DFT (r2SCAN) predicts that tetragonal ordered Sr0.5Ca0.5S3 (P-4) has an electron effective mass m* of 0.65 m_0. DFT (r2SCAN) predicts that monoclinic ordered Sn0.25Si0.625Ge0.125 (Pm) (remark: doubtful: the gap is so narrow that the bands may be inverted) has an electron effective mass m* of 0.35 m_0.